Simulation summary

monoclinic Mg₃GaN₃ in Cc, monoclinic | AFQMC on cohesion (with the RPA's size correction) | atomisation energy per atom calculated with AFQMC: 3.86 eV/atom | relative correlation contribution to the cohesive energy: 46 %
orthorhombic CrRuO₅ in Imm2, orthorhombic | r2SCAN+rVV10 | magnetic moment: 0.00 μB/atom
Ta3B in Pmmm | r2SCAN | E_hull (compound itself excluded from the hull): 26 meV/atom | E_coh: 7.96 eV/atom | DOS at the Fermi level: 0.66 per eV per atom
orthorhombic MnRu₂ in Cmcm, orthorhombic | r2SCAN | modulus of elasticity in shear: 119 GPa | Young's modulus: 302 GPa
Mg3HfO5 in Pmn21 | r2SCAN | mean atomic volume: 10.5 Å³ per atom
monoclinic Fe₂GaCrO₆ in Cm, monoclinic | r2SCAN | E_f: -1.94 eV/atom
triclinic Mg₂InO₄ in P1, triclinic | r2SCAN | calculated density: 4.75 g cm⁻³ | E_hull (compound itself excluded from the hull): 116 meV/atom | E_coh: 4.70 eV/atom
tetragonal NaSrMgBiTe in P4/nmm, tetragonal, (0 0 1) surface plane | r2SCAN+rVV10 | surface formation energy: 0.33 J m-2
MgCu2-type ScNi₂ | r2SCAN | modulus of elasticity in shear: 68 GPa | Young's modulus: 178 GPa
monoclinic YNi₂C₂ in Pm, monoclinic | r2SCAN | E_f: -0.30 eV/atom
hexagonal La₂Be₂GeSi in P6̄m2, hexagonal | r2SCAN | E_f: -0.66 eV/atom
orthorhombic Fr₄RaSr₂CaBi₄ in Pmn2₁, orthorhombic, (2 1 0) surface plane | r2SCAN+rVV10 | surface formation energy: 0.40 J m-2